DFT results

## trigonal Cu2GaAlO4 (No. 164)
r2SCAN+rVV10 results
elongation of the equilibrium crystal habit: 1.84
flatness of the crystal's equilibrium form: 1
dominant facet family's share of the equilibrium crystal shape (ECS) area: 70 %
area-weighted mean surface energy from the Wulff construction: 1.44 J/m2
E_form (5 nm NP): -1.803 eV per atom
Wulff shape sphericity Ψ: 0.87

## tetragonal IrCuAl2 (No. 123)
r2SCAN+rVV10 results
area-weighted mean surface energy from the Wulff construction: 1.77 J/m2
flatness of the crystal's equilibrium form: 1.096
elongation of the equilibrium crystal habit: 1
Wulff shape sphericity Ψ: 0.92
E_form (5 nm NP): -0.429 eV per atom